crystal; space group; system; functional; result
Hf3SSe5; P3m1; at 1 GPa; PET-OMAD-S+D3(BJ) (machine-learned potential); lowest optical phonon at the zone centre (negative if imaginary) 29.62 cm⁻¹
MnFePdCo; P4mm; -; DFT-PBEsol; "density of states within about 0.2 eV of the Fermi level 0.767 states/eV per atom; mean Fermi velocity 2.927 10⁵ m/s; spin polarisation near the Fermi level -49.89 %; largest spin moment on one atom 3.337 μB"
ordered BaSe0.5S0.5; P4/mmm; +2.4% isotropic strain within the (001) plane; GW (G0W0 from LDA); computed band gap 3.18 eV
MoReS4; P-6m2; -; rev-vdW-DF2; net moment 0.05 μB/atom